Calculated properties

Calculations on an O atom (bonded to 2 Ga and 1 Zn; 3.02 Å from the defect) at interstitial H (charge +1; as a hydroxyl; nearest metals Ga at 2.4 Å, Zn at 2.6 Å, Ga at 2.6 Å, Ga at 3.1 Å and Zn at 3.1 Å) in InGaZnO4 in the amorphous phase with LAK on r2SCAN geometries (remark: such values missed their lab check; a learned potential made the glass) yield a ¹⁷O quadrupolar coupling constant C_Q of 4.61 MHz.